Calculated properties

amorphous phase of InGaZnO4 (270 K/ps quench), O atom (neighbours Ga at 1.78 Å (which has 4 O), Zn at 1.89 Å (4 O), Zn at 1.96 Å (6 O); 3.32 Å from the defect) at an O vacancy (charge +2; the missing O was bonded to 1 Ga and 2 Zn; nearest metals Ga at 2.0 Å, Ga at 3.0 Å, Zn at 3.0 Å, Zn at 3.0 Å and Ga at 3.1 Å) / HSE06 on r2SCAN geometries (remark: such values missed their lab check; a learned potential made the glass; includes a lasting rearrangement of the glass) / C_Q(¹⁷O): 5.85 MHz / electric-field-gradient (EFG) asymmetry η: 0.26